{"compound": "PbCaKRbO₄", "space_group": "P2/m", "method": "SevenNet-l3i5 (machine-learned potential)", "formation energy from the elements [eV per atom]": -1.64}
{"compound": "Ir₂TaHf", "space_group": "Pm", "method": "hybrid DFT (HSE06)", "formation energy from the elements [eV per atom]": -0.90}
{"compound": "TiNa₂K₂Te₄", "space_group": "C222", "method": "DFT (r2SCAN)", "formation energy from the elements [eV per atom]": -1.07}
{"compound": "SrBa₂F₆", "space_group": "Immm", "method": "optB88-vdW", "remark": "doubtful: it includes the strain energy of another functional's geometry", "formation energy from the elements [eV per atom]": -4.15}
{"compound": "ZnRh₂Mo", "space_group": "P4/mmm", "method": "RPA@r2SCAN", "formation energy from the elements [eV per atom]": -0.32}
{"compound": "ReBaF₆", "space_group": "R3̄", "method": "hybrid DFT (HSE06)", "formation energy from the elements [eV per atom]": -3.00}
{"compound": "ordered Ba₀.₂₅Ca₀.₇₅S", "space_group": "P4/mmm", "method": "hybrid DFT (HSE06)", "formation energy from the elements [eV per atom]": -2.24}
{"compound": "InAu₅Ag", "space_group": "Cm", "method": "DFT (r2SCAN)", "formation energy from the elements [eV per atom]": -0.11}
{"compound": "Mg₃Ba", "space_group": "P6₃/mmc", "method": "DFT (PBEsol)", "formation energy from the elements [eV per atom]": 0.01}
{"compound": "Co₄LuYCa₂Ge₄", "space_group": "C2/m", "method": "PET-OMat-S (machine-learned potential)", "formation energy from the elements [eV per atom]": -0.45}
{"compound": "Sc₂CO", "space_group": "R3̄m", "method": "DFT (r2SCAN)", "formation energy from the elements [eV per atom]": -2.06}
{"compound": "Au2CdGeS3Se", "space_group": "Cm", "method": "SevenNet-0 (machine-learned potential)", "formation energy from the elements [eV per atom]": -0.25}
{"compound": "LaCsS₂", "space_group": "R3̄m", "method": "vdW-DF2", "formation energy from the elements [eV per atom]": -2.29}
{"compound": "In₂AlMg", "space_group": "I4̄m2", "method": "DFT (r2SCAN)", "formation energy from the elements [eV per atom]": 0.03}
{"compound": "NaAlSe2", "space_group": "I4/mcm", "method": "DFT (LDA)", "formation energy from the elements [eV per atom]": -1.03}
{"compound": "ordered Sn₀.₂Si₀.₃Ge₀.₅", "space_group": "R3m", "method": "MS2", "remark": "doubtful: it includes the strain energy of another functional's geometry", "formation energy from the elements [eV per atom]": 0.10}
{"compound": "ReMoS₃Te", "space_group": "P3m1", "method": "r2SCAN+D3(BJ)", "formation energy from the elements [eV per atom]": -0.58}
{"compound": "ordered Ga₀.₅In₀.₅N", "space_group": "Pmn2₁", "method": "DFT (PBEsol)", "formation energy from the elements [eV per atom]": -0.28}
{"compound": "Al₂CuCo", "space_group": "Cmme", "method": "WC", "remark": "doubtful: it includes the strain energy of another functional's geometry", "formation energy from the elements [eV per atom]": -0.40}
{"compound": "ordered K₂Te₀.₅Se₀.₅", "space_group": "P4/mmm", "method": "DFT (PBEsol)", "formation energy from the elements [eV per atom]": -1.03}
{"compound": "Ga₃BP₃Sb", "space_group": "Amm2", "method": "DFT (PBEsol)", "formation energy from the elements [eV per atom]": 0.01}
{"compound": "CaPdTe", "space_group": "F-43m", "method": "DFT (PBEsol)", "formation energy from the elements [eV per atom]": -1.07}
{"compound": "MgPd2Al", "space_group": "Fm-3m", "method": "DFT (PBEsol)", "formation energy from the elements [eV per atom]": -0.82}
{"compound": "CuAsTe", "space_group": "P3̄m1", "method": "PET-OMat-S (machine-learned potential)", "formation energy from the elements [eV per atom]": -0.01}